Simulation summary

Within r2SCAN+D3(BJ), SnGe$_{5}$P$_{6}$ [No. 8] is found to have an average distance from the Sn site to its 4 nearest neighbors of 2.533 angstrom.
Within HSE, CsRbLi2SnSe4 [P2] is found to have an average distance from the Sn site to its 4 nearest neighbors of 2.517 angstrom.
Within r²SCAN, SnSi2 [C2/m] is found to have an average distance from the Sn site to its 4 nearest neighbors of 2.643 angstrom.
Within HSE, ordered Al$_{0.5}$In$_{1.5}$SnS [No. 5] is found to have an average distance from the Sn site to its 4 nearest neighbors of 2.748 angstrom.
Within r²SCAN, Sn [No. 12] is found to have an average distance from the Sn site to its 4 nearest neighbors of 2.848 angstrom.